Calculated properties

Within HSE06+D3(BJ), C12H12N2Te2 in P-1 (at 6 GPa) is found to have a calculated minimum direct band gap of 1.796 eV and a directional harmonic mean hole mass ⟨1/m_h*⟩⁻¹ of 0.766 mₑ.

CdMoN2 in P63mc was studied in HSE06 hybrid DFT, where its calculated E_g equals 0.0 eV.

Within HSE06 hybrid DFT, monoclinic AgRbCsP in P21/m, #11 (remark: doubtful) is found to have a CBM effective mass of 0.48 mₑ.

Au2CuSb in P4/mmm was studied in r2SCAN meta-GGA, where its electronic density of states near the Fermi level (within about 0.2 eV) equals 0.321 states/eV per atom and its Fermi-surface average of v_F equals 8.256 10⁵ m/s.

tetragonal AuAg9 in P4/m, #83 was studied in r2SCAN meta-GGA, where its electronic density of states near the Fermi level (within about 0.2 eV) equals 0.256 states/eV per atom.

Within HSE06+D3, C6Cl4O2 in P21/c (+1.5% biaxial strain in the (001) plane, other dimensions held) is found to have a calculated E_g of 2.6 eV.

Within sX-LDA, RhBiSe in P213 (+2% biaxial strain in the (111) plane) is found to have a calculated minimum direct band gap of 0.824 eV.

Measurements on Lu2O3 (cubic, Ia-3) find a band gap of 5.8 eV. Within HSE06 hybrid DFT, Lu2O3 in Cmcm is found to have a calculated minimum direct band gap of 4.385 eV and a median photon energy of the optical transitions of 10.88 eV.

tetragonal CoErC in P42/mmc, #131 ([100] axis strained uniaxially by -1.6%) was studied in PBEsol+DMFT (remark: 4f levels left out), where its calculated E_g equals 0.0 eV.

Within PET-MAD-S 1.6 (machine-learned potential), tetragonal IrBa2O4 in I4/mmm, #139 ((100) biaxial strain, ε = +1.6%) is found to have a mean atomic volume of 16 A^3/atom.

Within HSE06 hybrid DFT, Cr2ZnN in P63/mmc is found to have a calculated E_g of 0.0 eV.

Within r2SCAN meta-GGA, rhombohedral NiCo4WSi9 in R3m, #160 ([1-100] axis strained uniaxially by -2.4%) is found to have a mean atomic volume of 13 A^3/atom.

HfZr4Zn in P4/mmm (+1.5% biaxial strain in the (100) plane, other dimensions held) was studied in r2SCAN meta-GGA, where its average nearest-neighbour interatomic distance equals 3.075 Å, its min. Zn–1NN distance equals 2.939 Å and its maximum first-shell bond length around zinc equals 3.269 Å.

orthorhombic Ru2YBP in Cmcm, #63 was studied in AM05, where its mean atomic volume equals 15 A^3/atom.

Within r2SCAN meta-GGA, orthorhombic AlCo2Ti2 in Immm, #71 is found to have a unit-cell parameter a of 4.052 Å, a lattice parameter b of 4.998 Å, a c lattice constant of 6.715 Å, a density of 5.876 g/cm3 and an average nearest-neighbour interatomic distance of 2.368 Å.

Within HSE06 hybrid DFT, monoclinic Sn2TiWSe8 in C2/m, #12 is found to have a calculated E_g of 0.0 eV.